Crystal, Space group, Case, Method, Remark, Calculated band gap [eV], observed
CuAu-ordered Ga2PAs, P-4m2, -, GW (G0W0@PBE), -, 1.6, "GaP0.5As0.5 (alloy, F-43m): band gap = 2.05 eV"
TaNbO5, Pm, -, PBE0@PBE, -, 4.3, -
Ga2AlP2Sb, Imm2, -0.75% equibiaxial strain in (001), PBEsol, -, 0.7, -
ZnTe, F-43m, -, PBE0, -, 3.1, "band gap = 2.25 eV (cubic, 300 K)"
VMoH, Cm, on the lattice of TiMoH, PBE, -, 0.0, -
Ca2HfSnO6, Fm-3m, lattice parameters set to Sr2HfSnO6 values, PBE0@PBE, -, 5.6, -
Ba3SnO4, -, "freestanding sheet, lattice parameters set to Sr3SnO4 values", HSE06, -, 0.6, -
cubic hafnium(IV) oxide, -, -, HSE06@PBE, -, 5.7, HfO2 (phase not stated): band gap = 6.0 eV (gate oxide)
Fe8CN, Fm-3m, -, LDA, -, 0.0, -
InGaSSe, -, "freestanding sheet, +0.5% in-plane biaxial strain", HSE06@PBE, -, 2.2, -
Lu4ZrO4Se4, C2/m, -, PBEsol, -, 0.6, -
Li2TaNbO6, C2/c, -, HSE06@PBE, -, 5.8, -
In3AlP3As, Amm2, lattice parameters set to In3AlP3Sb values, PBE, -, 0.0, -
MgCuP, Pnma, applied [001]–[010] shear of +5.4%, PBE, doubtful: the gap is so narrow that the bands may be crossed or inverted, 0.0, -
full-Heusler TaFe2Al, Fm-3m, -, HSE06, -, 1.8, -
cubic SrTiO3, Pm-3m, -, WC, -, 1.8, band gap = 3.2 eV (cubic perovskite)